Relaxed structures from a DFT study of SiCl4 adsorbed on Si-terminated Mo3Si(110) precovered with 3.7 N(CH3)2 per nm²

They can include metastable forms and reference structures, such as a clean host or a free molecule. Learned potentials proposed many of the starting structures, and made any amorphous part.

A slab (C10Cl4H30Mo48N5Si25), relaxed in rev-vdW-DF2 with the first 32 atoms held:
122
Lattice="11.9807 0 0 -3.9936 11.2955 0 0 0 30" pbc="T T F"
Si 5.99 0 6
Si 9.984 1.412 6
Si 1.997 2.824 6
Si 5.99 4.236 6
Si -1.997 5.648 6
Si 1.997 7.06 6
Si 5.99 8.472 6
Si -1.997 9.884 6
Mo 0.499 0.706 6.865
Mo 3.494 0.706 6.865
Mo -0.499 3.53 6.865
Mo 8.486 3.53 6.865
Mo 4.493 6.354 6.865
Mo 7.488 6.354 6.865
Mo 0.499 9.178 6.865
Mo 3.494 9.178 6.865
Mo 7.987 0.706 7.729
Mo 5.99 2.118 7.729
Mo 3.994 3.53 7.729
Mo 1.997 4.942 7.729
Mo 0 6.354 7.729
Mo -1.997 7.766 7.729
Mo 7.987 9.178 7.729
Mo 5.99 10.589 7.729
Mo 1.498 2.118 8.594
Mo 10.483 2.118 8.594
Mo 6.489 4.942 8.594
Mo 9.485 4.942 8.594
Mo 2.496 7.766 8.594
Mo 5.491 7.766 8.594
Mo -1.498 10.589 8.594
Mo 1.498 10.589 8.594
Si 0.005 0.007 9.439
Si 3.991 1.407 9.433
Si -0.002 4.24 9.445
Si 4.004 5.66 9.439
Si 7.976 7.043 9.437
Si -0.006 8.469 9.44
Si 3.992 9.873 9.44
Si 7.994 2.83 9.456
Mo 9.449 0.631 10.336
Mo 6.533 0.772 10.328
Mo 5.439 3.475 10.331
Mo 2.562 3.615 10.289
Mo 1.472 6.292 10.341
Mo -1.46 6.417 10.342
Mo -2.575 9.104 10.305
Mo 6.55 9.263 10.298
Mo 1.99 0.697 11.145
Mo 0.002 2.131 11.122
Mo 5.999 6.355 11.127
Mo 1.985 9.165 11.145
Mo -0.001 10.56 11.134
Mo 9.986 3.539 11.168
Mo 7.994 4.942 11.176
Mo 3.975 7.753 11.167
Mo 4.428 2.006 11.996
Mo 4.397 10.512 12.015
Mo 7.536 2.165 12.059
Mo 0.479 4.919 12.057
Mo 3.58 5.052 12.114
Mo 8.439 7.693 12.082
Mo -0.457 7.81 12.057
Mo 7.555 10.711 12.141
Si 2.058 2.917 12.634
Si 6.049 8.556 12.641
Si -2.059 9.802 12.664
Si 5.978 0.021 12.813
Si 9.958 1.393 12.766
Si 5.978 4.17 12.765
Si -1.944 5.697 12.877
Si 1.994 7.024 12.886
N 10.835 0.465 14.141
N 4.813 4.697 14.125
H 0.579 1.691 14.269
H 5.409 6.728 14.287
H 3.267 9.101 14.407
H -0.271 10.412 14.422
N 5.496 0.238 14.514
H 4.321 2.673 14.574
N 9.766 5.28 14.579
N 1.979 7.458 14.605
H 5.064 10.683 14.589
H -0.544 4.005 14.694
H 7.997 6.404 14.756
C -0.036 1.052 14.914
C 5.054 5.908 14.923
H 7.168 1.445 14.951
H 9.879 3.208 15.04
H 7.783 4.645 15.002
C 4.369 3.655 15.067
H 0.628 5.923 15.084
C 5.985 11.027 15.087
C 10.454 4.156 15.17
C 8.473 5.504 15.18
C 2.794 8.497 15.196
C 0.325 10.974 15.152
H 0.6 0.245 15.315
H 3.362 3.898 15.449
H 4.111 6.209 15.398
C 6.4 0.852 15.472
H 6.513 10.138 15.47
H 3.681 0.478 15.582
C 1.253 6.674 15.587
H 5.799 5.713 15.715
H -0.421 1.65 15.76
H 3.599 8.083 15.838
H 2.186 9.159 15.835
H 9.698 0.384 15.936
H 5.071 3.595 15.918
H 0.591 10.29 15.981
H 6.912 0.089 16.093
Cl -2.366 8.699 16.087
H 5.847 1.517 16.158
H 0.588 7.317 16.196
H -1.374 4.317 16.255
H 8.57 5.64 16.274
H 1.94 6.15 16.285
Cl 6.716 8.061 17.598
Si 8.63 8.722 17.862
Cl -3.404 10.626 18.593
Cl -2.404 7.503 19.195

A slab (C10Cl4H30Mo48N5Si25), relaxed in rev-vdW-DF2 with the first 32 atoms held:
122
Lattice="11.9807 0 0 -3.9936 11.2955 0 0 0 30" pbc="T T F"
Si 5.99 0 6
Si 9.984 1.412 6
Si 1.997 2.824 6
Si 5.99 4.236 6
Si -1.997 5.648 6
Si 1.997 7.06 6
Si 5.99 8.472 6
Si -1.997 9.884 6
Mo 0.499 0.706 6.865
Mo 3.494 0.706 6.865
Mo -0.499 3.53 6.865
Mo 8.486 3.53 6.865
Mo 4.493 6.354 6.865
Mo 7.488 6.354 6.865
Mo 0.499 9.178 6.865
Mo 3.494 9.178 6.865
Mo 7.987 0.706 7.729
Mo 5.99 2.118 7.729
Mo 3.994 3.53 7.729
Mo 1.997 4.942 7.729
Mo 0 6.354 7.729
Mo -1.997 7.766 7.729
Mo 7.987 9.178 7.729
Mo 5.99 10.589 7.729
Mo 1.498 2.118 8.594
Mo 10.483 2.118 8.594
Mo 6.489 4.942 8.594
Mo 9.485 4.942 8.594
Mo 2.496 7.766 8.594
Mo 5.491 7.766 8.594
Mo -1.498 10.589 8.594
Mo 1.498 10.589 8.594
Si 7.993 2.829 9.423
Si -0.004 4.234 9.441
Si 3.987 5.659 9.436
Si 7.991 7.06 9.427
Si 3.982 9.871 9.438
Si 3.979 1.408 9.458
Si 0.003 8.483 9.452
Si -3.981 11.288 9.457
Mo 9.428 0.621 10.286
Mo 6.546 0.763 10.318
Mo 5.445 3.461 10.317
Mo 2.528 3.607 10.338
Mo 1.413 6.286 10.315
Mo -1.407 6.428 10.316
Mo -2.533 9.103 10.344
Mo 6.514 9.249 10.34
Mo -0.002 2.106 11.127
Mo 9.993 3.534 11.138
Mo 7.982 4.957 11.121
Mo 5.989 6.355 11.136
Mo 1.987 9.18 11.135
Mo 1.994 0.704 11.216
Mo 4.002 7.774 11.163
Mo 0.004 10.599 11.168
Mo 7.56 2.234 11.984
Mo 3.595 5.034 12.013
Mo 8.382 7.65 12.001
Mo 4.462 2.081 12.062
Mo 4.417 10.487 12.103
Mo 7.494 10.614 12.094
Mo 0.42 4.809 12.156
Mo -0.418 7.895 12.17
Si 9.924 1.322 12.637
Si 6.029 0.088 12.747
Si -1.932 5.723 12.655
Si 1.937 6.974 12.665
Si 2.05 2.867 12.766
Si 6.005 4.202 12.81
Si -2.092 9.83 12.765
Si 5.98 8.505 12.87
N 3.189 10.857 14.117
N 1.166 3.752 14.151
N -1.246 8.963 14.169
H -0.51 2.459 14.259
H 2.556 8.841 14.291
H 0.377 10.301 14.334
H 8.241 5.178 14.414
H 4.901 6.312 14.42
N 6.484 4.031 14.519
H 7.665 1.589 14.562
H 2.885 4.92 14.606
H 9.028 7.753 14.575
N 5.995 8.091 14.6
C 0.11 3.075 14.92
C 2.996 9.635 14.907
H 4.825 2.812 14.967
C -0.275 9.705 14.982
C 7.64 0.603 15.051
C 2.001 4.497 15.108
C 7.663 4.597 15.145
C -2.078 8.177 15.094
H 7.185 9.754 15.081
C 5.221 7.022 15.195
H 3.971 9.298 15.276
H 8.658 0.372 15.405
H -0.534 3.829 15.406
C 5.593 3.411 15.483
H 8.32 3.798 15.547
H 1.424 5.332 15.542
H -1.49 7.342 15.511
H 0.333 8.995 15.564
C 6.572 8.986 15.58
H 0.553 2.429 15.699
H 4.313 7.392 15.715
H -0.791 10.387 15.686
H 2.344 9.831 15.777
H 6.96 0.654 15.922
H 2.34 3.828 15.921
H 5.821 6.481 15.948
H -2.436 8.816 15.921
H 7.4 5.261 15.991
H 5.079 4.169 16.109
H 6.155 2.748 16.164
H 5.798 9.507 16.183
H 7.213 8.431 16.294
Cl 0.53 0.066 17.462
Cl 9.884 2.114 17.587
Si 10.978 0.743 18.622
Cl 5.787 10.478 19.147
Cl -0.239 1.614 20.297

A slab (C10Cl4H30Mo48N5Si25), relaxed in rev-vdW-DF2 with the first 32 atoms held:
122
Lattice="11.9807 0 0 -3.9936 11.2955 0 0 0 30" pbc="T T F"
Si 5.99 0 6
Si 9.984 1.412 6
Si 1.997 2.824 6
Si 5.99 4.236 6
Si -1.997 5.648 6
Si 1.997 7.06 6
Si 5.99 8.472 6
Si -1.997 9.884 6
Mo 0.499 0.706 6.865
Mo 3.494 0.706 6.865
Mo -0.499 3.53 6.865
Mo 8.486 3.53 6.865
Mo 4.493 6.354 6.865
Mo 7.488 6.354 6.865
Mo 0.499 9.178 6.865
Mo 3.494 9.178 6.865
Mo 7.987 0.706 7.729
Mo 5.99 2.118 7.729
Mo 3.994 3.53 7.729
Mo 1.997 4.942 7.729
Mo 0 6.354 7.729
Mo -1.997 7.766 7.729
Mo 7.987 9.178 7.729
Mo 5.99 10.589 7.729
Mo 1.498 2.118 8.594
Mo 10.483 2.118 8.594
Mo 6.489 4.942 8.594
Mo 9.485 4.942 8.594
Mo 2.496 7.766 8.594
Mo 5.491 7.766 8.594
Mo -1.498 10.589 8.594
Mo 1.498 10.589 8.594
Si 0 -0.001 9.424
Si 3.988 1.411 9.429
Si 7.989 2.835 9.434
Si -0.013 4.24 9.426
Si 7.983 7.068 9.449
Si 0.013 8.476 9.442
Si 3.987 9.871 9.438
Si 3.987 5.64 9.47
Mo 9.402 0.636 10.311
Mo 6.56 0.792 10.288
Mo 5.438 3.473 10.34
Mo 2.531 3.594 10.338
Mo 1.455 6.293 10.339
Mo -1.458 6.457 10.298
Mo -2.522 9.098 10.341
Mo 6.55 9.251 10.338
Mo 1.984 0.695 11.145
Mo -0.011 2.105 11.121
Mo 9.962 3.528 11.138
Mo 7.971 4.95 11.133
Mo 0 10.594 11.116
Mo 5.971 6.34 11.163
Mo 3.998 7.77 11.157
Mo 2.01 9.191 11.162
Mo 4.373 2.032 12.006
Mo 0.403 4.823 11.99
Mo 7.587 10.722 12.018
Mo 7.552 2.251 12.134
Mo 8.397 7.687 12.097
Mo -0.37 7.897 12.139
Mo 4.457 10.533 12.114
Mo 3.525 4.971 12.18
Si 6.051 0.117 12.623
Si -1.934 5.744 12.64
Si 9.927 1.345 12.683
Si 1.96 7.044 12.745
Si 5.996 8.51 12.73
Si 1.967 2.843 12.85
Si 5.942 4.202 12.778
Si -1.997 9.806 12.792
N 6.836 3.264 14.15
N -0.963 8.929 14.145
N 2.705 6.166 14.18
N 7.051 8.141 14.204
H 0.575 10.391 14.209
H 8.612 4.417 14.285
H 4.435 7.348 14.345
H 6.576 6.096 14.403
N 1.59 2.349 14.517
H 5.032 2.241 14.587
H -0.285 3.315 14.579
H 0.885 5.143 14.55
H 7.41 10.216 14.552
H 3.302 1.142 14.678
H -2.479 7.57 14.71
C 7.979 3.784 14.919
C 0.108 9.641 14.858
H -0.337 1.587 14.99
C 3.746 6.794 14.992
C 6.922 6.933 15.024
H 1.785 0.317 15.098
C 0.274 2.515 15.089
C 5.948 2.573 15.096
C 1.769 5.505 15.098
C -1.6 8.058 15.142
C 7.26 9.279 15.114
C 2.326 1.289 15.164
H 0.888 8.925 15.174
H 8.586 2.938 15.286
H 6.448 1.687 15.518
H 4.299 6.014 15.54
H 7.897 6.67 15.464
H -0.89 7.271 15.454
H 2.251 4.64 15.58
H 3.309 7.495 15.729
Cl 3.627 10.423 15.701
H 7.632 4.368 15.792
H 8.135 9.114 15.757
H 6.374 9.41 15.76
H -0.291 10.144 15.759
H 5.659 3.255 15.92
H 1.424 6.218 15.873
H 6.214 7.088 15.858
H -1.885 8.639 16.04
H 2.493 1.512 16.237
H 0.341 2.76 16.168
Cl 9.872 0.802 17.483
Si 4.264 10.856 17.586
Cl 6.757 0.486 18.614
Cl 4.793 9.139 18.556

A slab (C10Cl4H30Mo48N5Si25), relaxed in rev-vdW-DF2 with the first 32 atoms held:
122
Lattice="11.9807 0 0 -3.9936 11.2955 0 0 0 30" pbc="T T F"
Si 5.99 0 6
Si 9.984 1.412 6
Si 1.997 2.824 6
Si 5.99 4.236 6
Si -1.997 5.648 6
Si 1.997 7.06 6
Si 5.99 8.472 6
Si -1.997 9.884 6
Mo 0.499 0.706 6.865
Mo 3.494 0.706 6.865
Mo -0.499 3.53 6.865
Mo 8.486 3.53 6.865
Mo 4.493 6.354 6.865
Mo 7.488 6.354 6.865
Mo 0.499 9.178 6.865
Mo 3.494 9.178 6.865
Mo 7.987 0.706 7.729
Mo 5.99 2.118 7.729
Mo 3.994 3.53 7.729
Mo 1.997 4.942 7.729
Mo 0 6.354 7.729
Mo -1.997 7.766 7.729
Mo 7.987 9.178 7.729
Mo 5.99 10.589 7.729
Mo 1.498 2.118 8.594
Mo 10.483 2.118 8.594
Mo 6.489 4.942 8.594
Mo 9.485 4.942 8.594
Mo 2.496 7.766 8.594
Mo 5.491 7.766 8.594
Mo -1.498 10.589 8.594
Mo 1.498 10.589 8.594
Si 0.005 0.008 9.439
Si 3.991 1.408 9.434
Si -0.001 4.24 9.445
Si 4.004 5.66 9.439
Si 7.976 7.043 9.437
Si -0.005 8.468 9.44
Si 3.991 9.873 9.44
Si 7.994 2.83 9.455
Mo 9.449 0.631 10.336
Mo 6.533 0.774 10.328
Mo 5.439 3.476 10.331
Mo 2.563 3.615 10.29
Mo 1.471 6.292 10.341
Mo -1.46 6.417 10.342
Mo -2.575 9.104 10.304
Mo 6.55 9.264 10.297
Mo 1.99 0.698 11.145
Mo 0.002 2.131 11.122
Mo 5.999 6.356 11.126
Mo 1.985 9.165 11.145
Mo -0.003 10.56 11.133
Mo 9.986 3.539 11.168
Mo 7.994 4.942 11.176
Mo 3.976 7.754 11.166
Mo 4.429 2.008 12.001
Mo 4.396 10.512 12.016
Mo 7.539 2.169 12.057
Mo 0.479 4.918 12.056
Mo 3.581 5.056 12.114
Mo 8.438 7.692 12.081
Mo -0.457 7.81 12.058
Mo 7.555 10.71 12.141
Si 2.059 2.918 12.634
Si 6.048 8.557 12.64
Si -2.059 9.801 12.663
Si 5.976 0.021 12.807
Si 9.959 1.392 12.766
Si 5.975 4.17 12.768
Si -1.943 5.697 12.876
Si 1.994 7.024 12.885
N 10.835 0.462 14.142
N 4.814 4.712 14.127
H 0.582 1.685 14.269
H 5.435 6.736 14.278
H 3.209 9.137 14.408
H -0.315 10.495 14.408
N 5.477 0.279 14.499
H 4.303 2.696 14.586
N 9.766 5.277 14.578
N 1.972 7.456 14.604
H 5.066 10.677 14.59
H -0.546 3.999 14.69
H 7.999 6.404 14.758
C -0.035 1.047 14.914
H 7.166 1.465 14.935
C 5.063 5.927 14.918
H 9.877 3.206 15.042
H 7.781 4.646 15
C 4.359 3.68 15.075
H 0.668 5.881 15.083
C 0.305 11.025 15.143
C 5.985 11.025 15.088
C 10.453 4.153 15.169
C 8.474 5.503 15.179
C 2.763 8.513 15.196
H 0.6 0.239 15.316
H 4.119 6.245 15.381
C 6.393 0.878 15.457
H 3.355 3.934 15.455
H 6.515 10.139 15.475
H 3.687 0.533 15.601
C 1.269 6.651 15.586
H 5.798 5.728 15.719
H -0.419 1.646 15.76
H 3.586 8.118 15.827
H 2.141 9.151 15.847
H 9.695 0.384 15.935
H 5.06 3.619 15.927
H 0.567 10.314 15.95
H 6.898 0.106 16.072
H 5.85 1.547 16.147
Cl -2.293 8.668 16.052
H 0.584 7.273 16.195
H -1.371 4.314 16.253
H 8.571 5.636 16.274
H 1.972 6.148 16.284
Cl 6.823 8.076 17.643
Si 8.752 8.715 17.853
Cl -3.236 10.624 18.572
Cl -2.261 7.493 19.168

A slab (C10Cl4H30Mo48N5Si25), relaxed in rev-vdW-DF2 with the first 32 atoms held:
122
Lattice="11.9807 0 0 -3.9936 11.2955 0 0 0 30" pbc="T T F"
Si 5.99 0 6
Si 9.984 1.412 6
Si 1.997 2.824 6
Si 5.99 4.236 6
Si -1.997 5.648 6
Si 1.997 7.06 6
Si 5.99 8.472 6
Si -1.997 9.884 6
Mo 0.499 0.706 6.865
Mo 3.494 0.706 6.865
Mo -0.499 3.53 6.865
Mo 8.486 3.53 6.865
Mo 4.493 6.354 6.865
Mo 7.488 6.354 6.865
Mo 0.499 9.178 6.865
Mo 3.494 9.178 6.865
Mo 7.987 0.706 7.729
Mo 5.99 2.118 7.729
Mo 3.994 3.53 7.729
Mo 1.997 4.942 7.729
Mo 0 6.354 7.729
Mo -1.997 7.766 7.729
Mo 7.987 9.178 7.729
Mo 5.99 10.589 7.729
Mo 1.498 2.118 8.594
Mo 10.483 2.118 8.594
Mo 6.489 4.942 8.594
Mo 9.485 4.942 8.594
Mo 2.496 7.766 8.594
Mo 5.491 7.766 8.594
Mo -1.498 10.589 8.594
Mo 1.498 10.589 8.594
Si 7.986 2.823 9.416
Si 0.005 4.224 9.441
Si 3.974 5.641 9.437
Si 7.99 7.066 9.415
Si 0.002 8.482 9.446
Si 3.98 9.88 9.434
Si 0.019 0.008 9.469
Si 3.978 1.402 9.462
Mo 9.429 0.619 10.286
Mo 6.531 0.772 10.344
Mo 5.427 3.433 10.282
Mo 1.406 6.282 10.301
Mo -1.422 6.418 10.307
Mo -2.533 9.104 10.343
Mo 6.518 9.259 10.335
Mo 2.521 3.566 10.411
Mo 9.995 3.518 11.127
Mo 7.981 4.947 11.106
Mo 5.986 6.378 11.109
Mo 1.98 9.183 11.134
Mo 2.006 0.736 11.226
Mo 0.019 2.114 11.16
Mo 4.001 7.797 11.15
Mo -0.008 10.602 11.18
Mo 7.573 2.261 12.001
Mo 3.584 5.086 11.986
Mo 8.37 7.641 11.987
Mo 0.355 4.81 12.134
Mo -0.444 7.866 12.137
Mo 4.418 10.496 12.107
Mo 7.512 10.616 12.093
Mo 4.476 2 12.164
Si 9.914 1.313 12.638
Si 5.954 4.182 12.61
Si 1.922 6.982 12.641
Si -1.981 5.7 12.651
Si 6.025 0.032 12.764
Si -2.065 9.813 12.768
Si 5.994 8.523 12.864
Si 2.143 3.025 13.009
N -1.239 8.8 14.131
N 3.195 10.858 14.149
H -0.318 2.143 14.217
N 3.42 2.328 14.218
N 0.911 3.873 14.181
H 2.571 0.394 14.323
H 2.706 8.803 14.309
H 0.526 9.927 14.334
H 4.911 6.343 14.378
H 8.926 7.748 14.527
H 7.583 1.615 14.558
N 6.06 8.08 14.586
C -0.081 3.009 14.846
H 4.213 4.23 14.758
H 2.193 5.449 14.829
C -0.118 9.282 14.942
C 3.06 9.627 14.941
C 3.064 1.123 14.977
H -1.013 3.567 15.038
C -2.124 8.05 15.035
C 7.567 0.642 15.074
H 7.234 9.751 15.092
C 4.093 3.224 15.177
C 1.347 4.853 15.195
C 5.364 6.954 15.171
H 0.47 8.417 15.293
H 4.041 9.356 15.35
H 3.978 0.674 15.398
H 5.099 2.83 15.409
Cl 8.225 4.416 15.422
H 0.512 5.543 15.416
H -1.62 7.134 15.388
H 8.576 0.46 15.483
C 6.642 8.96 15.58
H 2.382 1.371 15.815
H 0.316 2.642 15.812
H 6.053 6.314 15.754
H -0.475 9.842 15.826
H 2.363 9.775 15.786
H 6.842 0.702 15.91
H 4.555 7.282 15.859
H -2.386 8.676 15.908
H 3.519 3.288 16.119
H 1.633 4.344 16.133
H 5.869 9.452 16.208
H 7.3 8.396 16.266
Si 8.342 4.197 17.437
Cl 9.426 2.528 17.889
Cl 6.465 4.011 18.218
Cl 9.251 5.834 18.252

A slab (C10Cl4H30Mo48N5Si25), relaxed in rev-vdW-DF2 with the first 32 atoms held:
122
Lattice="11.9807 0 0 -3.9936 11.2955 0 0 0 30" pbc="T T F"
Si 5.99 0 6
Si 9.984 1.412 6
Si 1.997 2.824 6
Si 5.99 4.236 6
Si -1.997 5.648 6
Si 1.997 7.06 6
Si 5.99 8.472 6
Si -1.997 9.884 6
Mo 0.499 0.706 6.865
Mo 3.494 0.706 6.865
Mo -0.499 3.53 6.865
Mo 8.486 3.53 6.865
Mo 4.493 6.354 6.865
Mo 7.488 6.354 6.865
Mo 0.499 9.178 6.865
Mo 3.494 9.178 6.865
Mo 7.987 0.706 7.729
Mo 5.99 2.118 7.729
Mo 3.994 3.53 7.729
Mo 1.997 4.942 7.729
Mo 0 6.354 7.729
Mo -1.997 7.766 7.729
Mo 7.987 9.178 7.729
Mo 5.99 10.59 7.729
Mo 1.498 2.118 8.594
Mo 10.483 2.118 8.594
Mo 6.49 4.942 8.594
Mo 9.485 4.942 8.594
Mo 2.496 7.766 8.594
Mo 5.491 7.766 8.594
Mo -1.498 10.59 8.594
Mo 1.498 10.59 8.594
Si 7.992 2.83 9.423
Si -0.003 4.234 9.441
Si 3.988 5.661 9.438
Si 7.992 7.061 9.427
Si 3.982 9.87 9.438
Si 3.98 1.409 9.456
Si 0.004 8.482 9.452
Si -3.981 11.288 9.456
Mo 9.427 0.621 10.284
Mo 6.547 0.763 10.318
Mo 5.445 3.461 10.317
Mo 2.53 3.608 10.335
Mo 1.413 6.284 10.318
Mo -1.407 6.428 10.316
Mo -2.533 9.102 10.344
Mo 6.514 9.249 10.34
Mo -0.001 2.107 11.124
Mo 9.992 3.534 11.137
Mo 7.983 4.958 11.121
Mo 5.99 6.359 11.137
Mo 1.988 9.179 11.137
Mo 1.996 0.708 11.214
Mo 4.003 7.775 11.166
Mo 0.006 10.599 11.166
Mo 7.559 2.234 11.984
Mo 3.594 5.03 12.016
Mo 8.381 7.651 12.003
Mo 4.463 2.077 12.059
Mo 4.418 10.489 12.105
Mo 7.495 10.617 12.092
Mo 0.414 4.801 12.159
Mo -0.416 7.896 12.169
Si 9.92 1.323 12.632
Si 6.029 0.086 12.746
Si -1.932 5.726 12.656
Si 1.935 6.968 12.668
Si 2.062 2.874 12.766
Si 6.007 4.206 12.806
Si -2.089 9.838 12.759
Si 5.983 8.511 12.876
N 3.19 10.864 14.121
H -0.398 2.267 14.234
N 1.153 3.705 14.162
N -1.243 8.968 14.158
H 2.569 8.844 14.293
H 0.386 10.3 14.328
H 8.376 4.919 14.368
H 4.918 6.314 14.422
N 6.488 4.014 14.512
H 7.646 1.602 14.557
H 2.801 4.956 14.641
H 9.034 7.752 14.567
N 5.999 8.1 14.608
C 0.124 2.959 14.904
C 3.002 9.641 14.911
H 4.774 2.88 14.97
C -0.271 9.706 14.974
C 7.62 0.62 15.055
C 1.942 4.477 15.135
C 7.687 4.538 15.134
C -2.08 8.192 15.086
H 7.183 9.766 15.102
C 5.235 7.023 15.2
H -0.617 3.658 15.328
H 3.978 9.309 15.282
H 8.633 0.398 15.431
C 5.566 3.45 15.482
H -1.49 7.368 15.523
H 1.319 5.273 15.579
H 0.333 8.992 15.556
C 6.581 8.987 15.596
H 0.583 2.377 15.726
H 8.207 3.744 15.706
H 4.325 7.385 15.723
H -0.787 10.389 15.677
H 7.47 5.361 15.843
H 2.346 9.832 15.779
H 6.922 0.674 15.91
H 2.315 3.816 15.94
H -2.448 8.842 15.9
H 5.839 6.483 15.95
H 5.083 4.237 16.096
H 6.097 2.772 16.174
H 5.809 9.492 16.214
H 7.232 8.424 16.292
Cl -1.501 5.148 17.589
Cl 7.439 5.043 18.945
Cl 9.135 7.904 18.873
Si 9.29 5.882 19.07
Cl -1.865 5.44 20.877

A slab (C10H30Mo48N5Si24), relaxed in rev-vdW-DF2 with the first 32 atoms held:
117
Lattice="11.9807 0 0 -3.9936 11.2955 0 0 0 30" pbc="T T F"
Si 5.99 0 6
Si 9.984 1.412 6
Si 1.997 2.824 6
Si 5.99 4.236 6
Si -1.997 5.648 6
Si 1.997 7.06 6
Si 5.99 8.472 6
Si -1.997 9.884 6
Mo 0.499 0.706 6.865
Mo 3.494 0.706 6.865
Mo -0.499 3.53 6.865
Mo 8.486 3.53 6.865
Mo 4.493 6.354 6.865
Mo 7.488 6.354 6.865
Mo 0.499 9.178 6.865
Mo 3.494 9.178 6.865
Mo 7.987 0.706 7.729
Mo 5.99 2.118 7.729
Mo 3.994 3.53 7.729
Mo 1.997 4.942 7.729
Mo 0 6.354 7.729
Mo -1.997 7.766 7.729
Mo 7.987 9.178 7.729
Mo 5.99 10.589 7.729
Mo 1.498 2.118 8.594
Mo 10.483 2.118 8.594
Mo 6.489 4.942 8.594
Mo 9.485 4.942 8.594
Mo 2.496 7.766 8.594
Mo 5.491 7.766 8.594
Mo -1.498 10.589 8.594
Mo 1.498 10.589 8.594
Si 7.992 2.829 9.423
Si -0.004 4.234 9.442
Si 3.987 5.66 9.438
Si 7.991 7.06 9.427
Si 3.982 9.87 9.438
Si 3.98 1.408 9.457
Si 0.004 8.482 9.452
Si -3.981 11.288 9.456
Mo 9.428 0.62 10.284
Mo 6.546 0.763 10.318
Mo 5.445 3.461 10.317
Mo 2.529 3.607 10.337
Mo 1.413 6.285 10.317
Mo -1.407 6.427 10.316
Mo -2.533 9.102 10.343
Mo 6.514 9.248 10.34
Mo -0.001 2.106 11.126
Mo 9.992 3.534 11.137
Mo 7.982 4.957 11.121
Mo 5.989 6.357 11.138
Mo 1.987 9.179 11.136
Mo 1.995 0.705 11.215
Mo 4.003 7.774 11.165
Mo 0.005 10.598 11.167
Mo 7.559 2.234 11.984
Mo 3.594 5.031 12.015
Mo 8.382 7.65 12.002
Mo 4.461 2.079 12.06
Mo 4.418 10.489 12.104
Mo 7.495 10.616 12.092
Mo 0.417 4.805 12.159
Mo -0.417 7.895 12.169
Si 9.922 1.322 12.633
Si 6.029 0.087 12.745
Si -1.933 5.723 12.655
Si 1.936 6.97 12.667
Si 2.052 2.869 12.767
Si 6.007 4.204 12.809
Si -2.09 9.832 12.762
Si 5.983 8.51 12.875
N 3.191 10.862 14.118
N 1.16 3.726 14.162
N -1.243 8.963 14.164
H -0.493 2.407 14.251
H 2.565 8.844 14.29
H 0.383 10.298 14.327
H 8.3 5.067 14.404
H 4.902 6.322 14.414
N 6.484 4.02 14.518
H 7.65 1.598 14.557
H 2.856 4.922 14.621
H 9.032 7.752 14.574
N 5.995 8.1 14.606
C 0.117 3.02 14.923
C 3.002 9.639 14.907
H 4.795 2.842 14.961
C -0.269 9.702 14.976
C 7.625 0.616 15.052
C 1.983 4.478 15.123
C 7.672 4.561 15.149
C -2.076 8.181 15.092
H 7.18 9.764 15.101
C 5.226 7.024 15.195
H 3.978 9.303 15.275
H 8.641 0.393 15.422
H -0.538 3.754 15.424
C 5.574 3.423 15.479
H -1.488 7.349 15.515
H 8.271 3.753 15.617
H 1.392 5.299 15.565
H 0.339 8.99 15.555
C 6.577 8.985 15.595
H 0.571 2.364 15.69
H 4.32 7.389 15.723
H -0.783 10.383 15.682
H 2.349 9.831 15.777
H 6.932 0.667 15.911
H 2.338 3.811 15.93
H 7.423 5.287 15.947
H 5.829 6.476 15.939
H -2.435 8.825 15.914
H 5.075 4.194 16.102
H 6.118 2.749 16.164
H 5.806 9.491 16.212
H 7.228 8.422 16.29
